First-principles data

diamond cubic Si (Fd-3m, cubic), As_Si-S_Si complex, charge 0, spin 1/2, about Cs symmetry, nucleus: Si with 4 Si at 2.35 to 2.36 Å, 3.84 Å from the atom with the most spin, mean of 2 alike / PBEsol on HSE06 geometries (remark: the cell is far too small for this state; the isotropic part lacks core polarization) / isotropic part of the ²⁹Si hyperfine tensor -16.7 MHz / anisotropic HF interaction constant b for ²⁹Si (defined by A∥ = a + 2b) -0.51 MHz
4H-SiC, Mg_Si-C_i complex, 4H polytype, charge +1, spin 1/2, on the quasi-cubic site of Si, about Cs symmetry, nucleus: Si with 4 C at 1.87 to 1.95 Å, 3.04 Å from the atom with the most spin, mean of 2 alike / DD-PBE0 on HSE06 geometries (remark: the isotropic part lacks core polarization) / isotropic part of the ²⁹Si hyperfine tensor -12.0 MHz / anisotropic HF interaction constant b for ²⁹Si (defined by A∥ = a + 2b) -2.18 MHz
zinc-blende Si0.5Ge0.5, Sn_Ge-V_Si complex, an ordered alloy, charge +1, spin 1/2, about Cs symmetry, nucleus: Si with 3 Ge at 2.39 to 2.44 Å and 1 Sn at 2.71 Å, 4.37 Å from the atom with the most spin, mean of 2 alike / DFT-HSE06 (remark: sensitive to the k-mesh; rough, as it's sensitive to the k-mesh; the isotropic part lacks core polarization) / isotropic part of the ²⁹Si hyperfine tensor -7.98 MHz / anisotropic HF interaction constant b for ²⁹Si (defined by A∥ = a + 2b) -1.77 MHz
beta-Si3N4 (P63/m, hexagonal), Al_Si-Si_N complex, charge +1, spin 1/2, on the N site with 3 Si at a mean 1.73 Å, about C1 symmetry, nucleus: Si with 1 N at 1.92 Å, 2 Si at 2.21 Å and 1 Al at 2.49 Å, part of the defect and with the most spin / DD-PBE0 on HSE06 geometries (remark: this charge is never the stable one; the isotropic part lacks core polarization) / isotropic part of the ²⁹Si hyperfine tensor -260 MHz / anisotropic HF interaction constant b for ²⁹Si (defined by A∥ = a + 2b) -73.4 MHz